First-principles data

r2SCAN+rVV10 gives the •Ga≡N3 defect near the interface of SiO2 on polar-face Al0.25Ga0.75N (0.6 Å into the Al0.25Ga0.75N from interface 1, the metal face, (0001), of Al0.25Ga0.75N against SiO2, total charge 0, reaction: among the atoms of Ga• + NH3, a step that breaks N-H and forms Ga-H) (remark: one path at one site in one model; a more direct path may be much lower; not checked against measurements) an apparent reaction barrier measured from the isolated neutral dangling bond and gaseous NH3 of -0.16 eV.